DFT results

* CrFe3 in Pm-3m, #221: GGA-PBEsol (remark: doubtful) elastic stiffness coefficient c12 164.3 GPa, elastic stiffness coefficient c44 204.7 GPa, maximum site-projected spin moment 1.194 μB, Poisson's ratio (Voigt–Reuss–Hill average) 0.229, polycrystalline longitudinal elastic wave velocity vl 6.986 km/s, S-wave velocity of the polycrystalline material 4.140 km/s
* MnIn in P4/mmm, #123: GGA-PBEsol elastic stiffness coefficient c12 40.48 GPa, elastic stiffness coefficient c13 71.49 GPa, elastic stiffness coefficient c33 130.7 GPa, elastic stiffness coefficient c44 69.91 GPa, maximum site-projected spin moment 2.873 μB, Poisson's ratio (Voigt–Reuss–Hill average) 0.259